Ag2AlGaSe4 (space group I-4) by GGA-PBEsol → electron effective mass 0.08 m_e
NaAsF₆ (space group Fm-3m, no. 225) by GGA-PBEsol (remark: doubtful) → electron effective mass 0.92 m_e
HfO2 (space group Pca21), +3% uniaxial strain along [100], other dimensions held by GGA-PBE (remark: doubtful) → electron effective mass 1.59 m_e
silver chromium oxide (Ag₂CrO₄) (space group Cmcm, no. 63), at the lattice parameters of Na₂CrO₄ by GGA-PBEsol → electron effective mass 1.42 m_e